Simulation summary

quadruple perovskite Cu3Fe4O12Sm, 600 K
functional: r2SCAN+U
lattice thermal conductivity: 3.9 W/mK
phonon thermal conductivity for a grain size of 100 nm: 2.9 W/mK
lattice thermal diffusivity: 1.0 mm²/s

AuGa3Sn4Sr2 (P-4m2, tetragonal)
functional: DFT-r2SCAN
absolute value of the nuclear quadrupole coupling constant of gold: 98.4 MHz
maximum gold nuclear quadrupole resonance (NQR) frequency: 49.2 MHz

InGeAsS (P3m1)
functional: r2SCAN+rVV10
rms displacement of S along c at 298 K: 0.143 Å
u_rms,⊥c(S, 298 K): 0.106 Å

chalcopyrite copper indium telluride, In self-interstitial, at the chemical potential limit most favorable to the defect
functional: r2SCAN+rVV10 with HSE06 band edges
formation energy with the Fermi level at midgap: 2.22 eV

C15H12N4O2 (P-1, triclinic)
functional: r2SCAN+rVV10 shifted to the HSE06 gap
Abbe number: 5.0

GeNi4V (C2/m, monoclinic)
functional: r2SCAN with spin–orbit coupling
V orbital moment for magnetization along [3 0 −2]: 0.007 Bohr magnetons
V orbital moment for magnetization along [0.77 0 1]: 0.000 Bohr magnetons

FeO6OsRb (P312, trigonal)
functional: r2SCAN with spin–orbit coupling
magneto-crystalline anisotropy energy density K_MCA: 0.11 MJ/m³
magnetic anisotropy ΔE: 0.098 meV per magnetic atom

GaxFe1−xN (x = 0.5) (F-43m, cubic), configurationally random alloy
functional: DFT-r2SCAN
mean abs. μ_spin in N spheres: 0.08 Bohr magnetons

perovskite potassium magnesium fluoride (Pm-3m, cubic), F self-interstitial, at the chemical potential limit most favorable to the defect
functional: r2SCAN with HSE06 band edges
formation energy with the Fermi level at midgap: 0.76 eV

BaMnO8V2 (P-3, trigonal)
functional: r2SCAN with spin–orbit coupling
orbital contribution to the Mn magnetic moment with spins oriented along the c axis: -0.016 Bohr magnetons
Mn orbital moment for magnetization along the a axis: -0.016 Bohr magnetons

silicon, substitutional Er atom
functional: DFT-HSE06
remark: 4f levels left out
transition level ε(+1/0) measured from the VBM: 0.33 eV
transition level ε(+1/0) measured down from the CBM: 0.81 eV
transition level ε(0/−1) measured from the VBM: 0.52 eV
transition level ε(0/−1) measured down from the CBM: 0.62 eV
experiment: Si (Fd-3m): defect level below the conduction band 170 meV (for Er, donor, Er-related defect, thermal activation energy of photocurrent, junction photocurrent spectroscopy)

AsMn3 (I4/mmm, tetragonal)
functional: DFT-r2SCAN
μ_0M: 0.55 T
spin polarization at the Fermi level: -24 %